Calculated properties

| Formula | System | Theory | Remark | Result |
|---|---|---|---|---|
| 0.50 ML O/W(110) in the (2×1) phase (3-fold hollow sites) | reaction [C6H6N]* + MoO2Cl2 → Cl* + [C6H6N]MoO2Cl at a full inhibitor layer of aniline (bound by aniline → C6H6N* + ½ H2; 3.5 per nm²), 1.70 nm² periodic slab model | rev-vdW-DF2//r²SCAN+rVV10 | not checked against measurements; an unconfirmed saddle | apparent barrier (transition state vs. separated reactants) 1.33 eV; transition-state energy relative to the adsorbed state 1.66 eV |
| amorphous HfO2 with 6.7 OH/nm² | reaction Hf(NEtMe)4 → HfC12H32N4(H)* (in which the surface's O-H bond parts, with what it took from the surface in brackets; Hf(NEtMe)4 = tetrakis(ethylmethylamido)hafnium) at a full inhibitor layer of butylphosphonic acid (bound by BuPO3H2 + OH* → PC4H10O3* + H2O; 3.3 per nm²), less one molecule per cell,, 10 Pa gas pressure, 1.19 nm² cell | transition-state theory on optB88-vdW//r²SCAN+rVV10 | not checked against measurements; from a constrained structure, not a true saddle; one patch of a glass that a learned potential made; with estimated vibrations | base-10 logarithm of the reverse rate coefficient in s⁻¹ at 250 °C 6.6 |
| bare Cu(100) | reaction Ru(EtCp)2 → C14H17Ru* + H* (by C-H scission; Ru(EtCp)2 = bis(ethylcyclopentadienyl)ruthenium) at a full inhibitor layer of butanethiol (bound by BuSH → C4H9S* + ½ H2; 5.9 per nm²), less one molecule per cell,, 1.01 nm² cell, gas at 10 Pa | transition-state theory on optB88-vdW//r²SCAN+rVV10 | not checked against measurements; a higher saddle may lie on the way; a surface atom is drawn up, over an unknown barrier; assumes that the H is carried off; crowded by its periodic images; the reference layer relaxed to a lower form; with estimated vibrations | log10 of the net rate per site in s⁻¹ at 150 °C, for this reaction in the absence of competing ones -16.6; log10 of the net rate per site in s⁻¹ at 250 °C, for this reaction in the absence of competing ones -13.6; log10 of the net rate per site in s⁻¹ at 350 °C, for this reaction in the absence of competing ones -11.5 |
| Ru(0001) (clean surface) | reaction Ta(NtBu)(NMe2)3 → Ta(NtBu)(NMe2)2* + NMe2* (Ta(NtBu)(NMe2)3 = (tert-butylimido)tris(dimethylamido)tantalum) at a full inhibitor layer of butanethiol (bound by BuSH → C4H9S* + ½ H2; 5.7 per nm²), less one molecule per cell,, 10 Pa gas pressure, 1.57 nm² cell | transition-state theory on r²SCAN+rVV10 | not checked against measurements; a structure isn't fully relaxed; from a constrained structure, not a true saddle; with estimated vibrations | log10 of the prefactor of the reaction from the adsorbed state in s⁻¹ at 250 °C 9.3; log10(k/s⁻¹) from the adsorbed state at 250 °C -43.9 |
| hydroxylated wurtzite ZnO(0001), with 5.6 bridging OH per nm² | reaction Ru(EtCp)2 → Ru(EtCp)* + EtCp* (Ru(EtCp)2 = bis(ethylcyclopentadienyl)ruthenium) at a full inhibitor layer of aniline (bound by aniline + OH* → C6H6N* + H2O; 4.9 per nm²), 1.44 nm² cell, gas at 10 Pa | transition-state theory on optB88-vdW//r²SCAN+rVV10 | not checked against measurements; from a constrained structure, not a true saddle; the polar slab has an unscreened field; with estimated vibrations | log10(k/s⁻¹) from the adsorbed state at 250 °C -78.9 |
| Mo(110) (clean surface) | inhibitor layer of hexanethiol (bound by HexSH → C6H13S* + ½ H2), 1.54 nm² periodic slab model | optB88-vdW//r²SCAN+rVV10 | r2SCAN+rVV10 missed its lab check on layers' densities and losses | coverage at saturation, defined by site exhaustion or by further molecules gaining over 2.0 eV less than the first 5.9 molecules per nm² |
| clean C54-TiSi2(001) | reaction MoCl5 → MoCl4* + Cl* at a full inhibitor layer of bis(dimethylamino)dimethylsilane (bound by SiMe2(NMe2)2 → SiC4H12N* + C2H6N*; 1.3 per nm²), 10 Pa gas pressure, 1.57 nm² cell | transition-state theory on r²SCAN+rVV10 | not checked against measurements; from a constrained structure, not a true saddle; the inhibitors move aside, over an unknown barrier; the slab has a lower form; with estimated vibrations | Arrhenius activation energy of the reaction from the adsorbed state at 400 °C 0.26 eV; log10 of the prefactor of the reaction from the adsorbed state in s⁻¹ at 400 °C 13.2; log10(k/s⁻¹) from the adsorbed state at 400 °C 11.2; log10 of the forward turnover frequency in s⁻¹ at 400 °C, neglecting the reverse reaction 4.1 |
| amorphous Al2O3 with 7.2 OH/nm² | reaction O-H* + Si3H8 → O-SiH(SiH3)2* + H2, 10 Pa gas pressure, 1.11 nm² cell | transition-state theory on HSE06-D3(BJ)//r²SCAN+rVV10 | r2SCAN+rVV10 missed its lab check on sticking probabilities; a higher saddle may lie on the way; an unconfirmed saddle; an upper limit; from a constrained structure, not a true saddle; includes a surface proton's move; one patch of a glass that a learned potential made; other bonds change too; the slab has a lower form | log10(k/s⁻¹) from the adsorbed state at 250 °C 0.8 |